Computed values

When TaCoRuSn (F-43m) is calculated with DFT (r2SCAN), the mean local plus induced spin moment per Co atom is 1.86 μ_B and the mean local plus induced spin moment per Ru atom is 0.31 μ_B.

We ran r2SCAN + spin-orbit coupling on MoMnRh2 (I4/mmm) and found that its magnetic anisotropy constant K is 0.50 MJ/m³ and its magnetocrystalline anisotropy (MCA) is 0.18 meV per magnetic atom.

We ran DFT (r2SCAN) on YPtCuAl2 (I4mm) and found that its electric field gradient (EFG) V_zz at platinum nuclei is -5.92 ×10²¹ V/m² and its Pt quadrupolar asymmetry parameter η_Q is 0.00.

When Pmc21 InGaN2(010) [wurtzite (10-10)] on Fdd2 Ba3P4(110) is calculated with r2SCAN+rVV10, the interface dipole potential step ΔV is 2.02 eV.

When RhIrPt (I4mm) is calculated with DFT (r2SCAN), the electric field gradient (EFG) V_zz at platinum nuclei is 0.65 ×10²¹ V/m² and the Pt quadrupolar asymmetry parameter η_Q is 0.00.

We ran r2SCAN + spin-orbit coupling on ScMg3Co8 (P3m1) and found that its scandium orbital moment m_orb for S ∥ c is -0.016 μ_B and its Sc orbital moment for magnetization along the a axis is -0.016 μ_B.

When CoAuZn6 (P-1) is calculated with DFT (r2SCAN), the theoretical band gap in the presence of spin-orbit coupling is 0.00 eV.

We ran DFT (r2SCAN) on the 189Os Mössbauer spectrum of BaOs2P2 (I4/mmm) and found that its Os quadrupole coupling constant is 17.70 mm/s, its electric field gradient (EFG) V_zz at osmium nuclei is 24.8 ×10²¹ V/m² and its Os quadrupolar asymmetry parameter η_Q is 0.00.